First-principles data

| Compound | Case | Functional | TS distance between the two Si atoms that become bonded [Å] | Transition-state interatomic distance of the Si–H bond made in the reaction [Å] | R(Si-H) in the transition-state geometry, bond broken [Å] | Minimum possible magnitude of the imaginary frequency at the saddle point [cm^-1] |
|---|---|---|---|---|---|---|
| H-terminated Si(001)-(2×1) under −1.5% in-plane strain | reaction SiCl2(g) + H* → SiHCl2* (insertion in a surface bond) at a surface Si atom, lateral cell area of 2.29 nm² | r2SCAN+rVV10 | 2.34 | 1.64 | 1.90 | 410 |